Calculated properties

r²SCAN gives zinc blende BeS (space group F-43m) a ΔH_f of -1.2 eV/atom. Experimentally, it has a formation enthalpy of -55.8 kcal/mol (298 K).

r2SCAN+rVV10 gives LuTe2 (space group P-3m1) a ΔH_f of -1.1 eV/atom.

r²SCAN gives LaCuGe (space group P63/mmc) a ΔH_f of -0.7 eV/atom.

r2SCAN+D4 predicts that BiAsO4 (space group I41/amd) has a ΔH_f of -1.5 eV/atom. As measured, BiAsO4 (phase not stated) has a formation enthalpy of -795.21 kJ/mol, or -1.3736 eV/atom (298.15 K).

r²SCAN gives A15 Mo3Ir a ΔH_f of -0.1 eV/atom.

r²SCAN gives In2Ge3Te3O18 (space group P321) a ΔH_f of -1.4 eV/atom.

r2SCAN+rVV10 predicts that Ca2ZrHO2 (space group P4/nmm) has a ΔH_f of -2.2 eV/atom.

r²SCAN gives Ba2IrGa (space group Pmmn) a ΔH_f of -0.4 eV/atom.